First-principles data

r2SCAN run on tetragonal Au2HgIn2Sn in #115 finished: modulus of rigidity (G) = 16 GPa, elastic modulus = 44 GPa
r2SCAN run on tetragonal HfCuSi2 in #129 finished: modulus of rigidity (G) = 94 GPa, elastic modulus = 231 GPa
r²SCAN+U run on trigonal manganese dioxide in #162 finished: modulus of rigidity (G) = 153 GPa, elastic modulus = 378 GPa
r2SCAN run on tetragonal ScMg2Sn in #123 finished: modulus of rigidity (G) = 47 GPa, elastic modulus = 112 GPa